With DFT (PBEsol), we obtain for monoclinic sodium triniobate (C2/c) an electron effective mass m* of 1.39 mₑ.